* monoclinic hafnium dioxide, B interstitial defect, total magnetic moment 1 μB for q = +2 and 0 μB for q = +1, metastable configuration at q = +2: hybrid DFT (HSE06) (remark: one charge is never the lowest (negative U); the host also self-traps holes; such barriers missed their lab check, and real ones can be far lower) classical barrier to hole trapping by the defect in charge state +1, from configuration-coordinate curves 0.51 eV, non-radiative hole-capture barrier by Marcus theory, starting from charge state +1 0.44 eV